Calculated properties

According to r²SCAN+rVV10, CuCoMnSe3 in P21/m has an average volume of copper atoms by Bader partitioning of 12.7 Å3, an average volume of cobalt atoms by Bader partitioning of 11.7 Å3, an average volume of manganese atoms by Bader partitioning of 11.3 Å3 and an average volume of selenium atoms by Bader partitioning of 27.9 Å3. According to r²SCAN, Ag$_3$(PO$_4$)$_2$ in P2$_1$/c has an average volume of silver atoms by Bader partitioning of 16.3 Å3, an average volume of phosphorus atoms by Bader partitioning of 2.9 Å3 and an average volume of oxygen atoms by Bader partitioning of 14.3 Å3. According to r²SCAN, Pd8Ge2Se in C2/m has an average volume of palladium atoms by Bader partitioning of 16.1 Å3, an average volume of germanium atoms by Bader partitioning of 12.1 Å3 and an average volume of selenium atoms by Bader partitioning of 16.9 Å3. According to r²SCAN+rVV10, Cu$_3$TaTe$_3$S in R3m has an average volume of copper atoms by Bader partitioning of 15.5 Å3, an average volume of tantalum atoms by Bader partitioning of 15.4 Å3, an average volume of tellurium atoms by Bader partitioning of 35.5 Å3 and an average volume of sulfur atoms by Bader partitioning of 26.6 Å3.